* (101)-oriented alpha-cristobalite SiO2 with a silanol number of 4.9 OH/nm2 (all single silanols), reaction In-O-H* + AlMe3 → In-O-AlMe2* + CH4 (next cycle's ligand exchange; following O-H* + InMe3 → O-InMe2* + CH4 and then O-InMe2* + H2O → O-InMe(OH)* + CH4 and then O-InMe(OH)* + H2O → O-In(OH)2* + CH4; the grafted In is bonded to one O and one OH of the surface), simulation cell of area 1.63 nm²: r²SCAN+rVV10 (remark: the starting surface has a lower form) length of the new Al-O bond in the product 1.74 Å